LiCuO2 (C2/m); PBEsol; average volume per atom: 9.3 Å³/atom
LiTi5Sn3 (Cmcm); PBE; average volume per atom: 18.2 Å³/atom